DFT results

According to DFT-r2SCAN, a copper-for-silicon substitution in lutetium pyrosilicate (C2/m) (site fraction 1/6) has a net spin moment of the cell of 3 μB and a largest spin moment on one atom of 1.127 μB.
At the HISS level, Ti3TaNb2Ru6(10-10) (P-3m1) (7.6 Å thick) shows a calculated band gap of 0.00 eV.
According to r2SCAN+rVV10, FePdP(100) (P4/nmm) (7.2 Å thick) has a surface energy of 1.58 J/m2.
At the DFT-PBEsol level, FeCoPd2As2 (P-4m2) shows a magnetic moment of 0.03 μB/atom.
At the DFT-r2SCAN level, an oxygen-for-nitrogen substitution (next to 3 Ca and 3 Zr) in Ca4Zr3TaN8 (R-3m) (site fraction 1/16) shows a lattice constant a of 6.535 Å, a lattice constant c of 16.70 Å, a mean distance from the doped site to its 6 nearest neighbours of 2.374 Å and a change in volume per atom of -0.329 %.
At the r2SCAN+D3(BJ)-ATM level, the (101) surface of MgSc5Zn4 (P4/mmm) (9.7 Å film) shows a density of states within about 0.2 eV of the Fermi level of 1.033 states/eV per atom.
According to PET-OMat-S (machine-learned potential), a neutral Co vacancy in Rh2CoAl3 (P4/mmm) (24-atom cell, from the pure elements) has a formation energy of 1.33 eV.
At the DFT-r2SCAN level, a neutral copper vacancy defect (10-fold site) in SrCu12 (C2/m) (Cu-rich case, periodic cell with 26 atoms) shows a formation energy of 1.18 eV.
At the DFT-HSE06 level, In2SnBr2I2(010) (C2/m) (10.8 Å thick) shows a surface energy of 0.14 J/m2.
At the DFT-PBEsol level, the (100) surface of Pt6Ni2Al (C2/m) (8.1 Å film) shows a work function of 5.09 eV.
At the DFT-PBEsol level, IrPt3(100) (P4/nmm) (8.2 Å thick) shows a calculated band gap of 0.00 eV.
At the DFT-PBEsol level, LaSc3N2O3 (Cm) shows an electron effective mass of 1.11 m_e.
According to DFT-r2SCAN, Cd2ZnSeTe2(100) (I-4m2) (6.6 Å thick) has a calculated smallest direct gap of 1.804 eV.
According to PET-OMat-S (machine-learned potential), Zr2Ni2In (Cmmm) has a volume of 17.8 Å³/atom.
At the DFT-HSE06 level, Eu2RuH6(110) (Fm-3m) (5.2 Å thick) shows an ionization potential of 3.55 eV.
According to DFT-PBEsol, Hf3Ir3Co3AlIn2 (Imm2) has a density of states within about 0.4 eV of the Fermi level of 0.462 states/eV per atom, a spin polarisation near the Fermi level of 24.93 %, a shear modulus (Hill average) of 75.73 GPa, a Young's modulus (Hill average) of 201.3 GPa, a highest zone-centre vibration of the computed cell of 299.4 cm⁻¹ and a largest spin moment on one atom of 0.957 μB.